{"formula": "tetragonal In₅MgSe₈", "sg": "I-4m2, no. 119", "case": "neutral Vac_In (6-fold site), 28-atom host supercell, chemical potentials taken from the elemental phases", "xc": "DFT-LDA", "remark": "doubtful: it includes the strain energy of another functional's geometry", "defect formation energy [eV]": 2.43}
{"formula": "trigonal AlGa₂PAs₂", "sg": "P3m1, no. 156", "case": "neutral Vac_Al (next to 1 As and 3 P), 48-atom host supercell, chemical potentials taken from the elemental phases", "xc": "DFT-LDA", "remark": "doubtful: it includes the strain energy of another functional's geometry", "defect formation energy [eV]": 4.53}
{"formula": "orthorhombic AlAg₂Ca₅", "sg": "Fmmm, no. 69", "case": "neutral Ag_Al, 32-atom host supercell, chemical potentials taken from the elemental phases", "xc": "HSE06 hybrid DFT", "remark": "doubtful: it includes the strain energy of another functional's geometry", "defect formation energy [eV]": -0.06}
{"formula": "tetragonal Au₅Pt₄", "sg": "I4/mmm, no. 139", "case": "neutral Hᵢ, 27-atom supercell, Pt-rich conditions", "xc": "DFT (PBEsol)", "remark": "doubtful", "defect formation energy [eV]": 0.10}
{"formula": "tetragonal Zn₃Cd₃S₄Se₂", "sg": "P-4m2, no. 115", "case": "neutral Vac_S (site 2 of 2), 24-atom host supercell, chemical potentials taken from the elemental phases", "xc": "r2SCAN meta-GGA", "defect formation energy [eV]": 3.08}
{"formula": "orthorhombic EuLiPSe₄", "sg": "Ama2, no. 40", "case": "neutral Vac_Eu, 28-atom host supercell, chemical potentials taken from the elemental phases", "xc": "r2SCAN meta-GGA", "defect formation energy [eV]": 5.23}
{"formula": "orthorhombic Au₄FBr₃", "sg": "Cmm2, no. 35", "case": "neutral Vac_F, 32-atom host supercell, chemical potentials taken from the elemental phases", "xc": "TM", "remark": "doubtful: it includes the strain energy of another functional's geometry", "defect formation energy [eV]": 2.87}
{"formula": "trigonal MoW₄Nb", "sg": "P3m1, no. 156", "case": "neutral Vac_Mo, 36-atom host supercell, chemical potentials taken from the elemental phases", "xc": "DFT (PBEsol)", "remark": "doubtful", "defect formation energy [eV]": 4.28}
{"formula": "trigonal SnTlAgF₆", "sg": "P312, no. 149", "case": "neutral Arᵢ, 27-atom host supercell, chemical potentials taken from the elemental phases", "xc": "HSE06 hybrid DFT", "remark": "doubtful: it includes the strain energy of another functional's geometry", "defect formation energy [eV]": 0.52}
{"formula": "tetragonal Ti₂Ba₃S₇", "sg": "I4/mmm, no. 139", "case": "neutral Vac_Ti, 24-atom host supercell, chemical potentials taken from the elemental phases", "xc": "vdW-DF3-opt2", "remark": "doubtful: it includes the strain energy of another functional's geometry", "defect formation energy [eV]": 7.25}
{"formula": "triclinic MoTiW₂Te₈", "sg": "P1, no. 1", "case": "neutral Vac_Te (site 3 of 4), 24-atom host supercell, chemical potentials taken from the elemental phases", "xc": "SOGGA", "remark": "doubtful: it includes the strain energy of another functional's geometry", "defect formation energy [eV]": 3.50}
{"formula": "hexagonal SnCoHf", "sg": "P-62c, no. 190", "case": "neutral Sn_Co (9-fold site), 36-atom host supercell, chemical potentials taken from the elemental phases", "xc": "r2SCAN meta-GGA", "defect formation energy [eV]": 4.00}
{"formula": "monoclinic CdKCs₂F₆", "sg": "C2/m, no. 12", "case": "neutral Cdᵢ, 30-atom host supercell, chemical potentials taken from the elemental phases", "xc": "DFT (PBEsol)", "defect formation energy [eV]": -3.72}
{"formula": "monoclinic Zn₄Cd₂S₃Se₃", "sg": "Pm, no. 6", "case": "neutral Vac_Cd (site 2 of 2), 24-atom host supercell, chemical potentials taken from the elemental phases", "xc": "DFT (PBEsol)", "defect formation energy [eV]": 3.16}
{"formula": "tetragonal Ga₉AgY₂", "sg": "P4/mmm, no. 123", "case": "neutral Vac_Y, 24-atom host supercell, chemical potentials taken from the elemental phases", "xc": "r²SCAN+rVV10+SOC", "remark": "doubtful: it includes the strain energy of another functional's geometry", "defect formation energy [eV]": 3.02}
{"formula": "orthorhombic AgAuK₂O₄", "sg": "Amm2, no. 38", "case": "neutral Vac_O (site 1 of 2), 32-atom host supercell, chemical potentials taken from the elemental phases", "xc": "WC", "remark": "doubtful: it includes the strain energy of another functional's geometry", "defect formation energy [eV]": 1.63}